Simulation summary

Calculations on KSrHgSb [F-43m] with r²SCAN+rVV10 yield a magnetic moment of 0.00 μ_B/atom.